| formula | space group | system | functional | density of states within about 0.2 eV of the Fermi energy [states/eV per atom] |
|---|---|---|---|---|
| intermetallic Hf3RuRh2 | P4/mmm, tetragonal | pressure: 16 GPa | r2SCAN+rVV10 | 0.632 |